DFT results

Compound  Space group  Theory  Remark  ΔH$_f$ [eV per atom]
tetragonal TiWRu$_2$  P4/mmm, tetragonal  MS2  -  -0.29
Cu2KSe2  I4/mmm  PBEsol  -  -0.53
orthorhombic ordered Ba$_{0.75}$Ca$_{0.25}$Si$_2$  Cmmm, orthorhombic  PBEsol  -  -0.36
tetragonal Sn$_2$PbSiO$_8$  I$\bar{4}$m2, tetragonal  r2SCAN  doubtful: it includes the strain energy of another functional's geometry  -1.69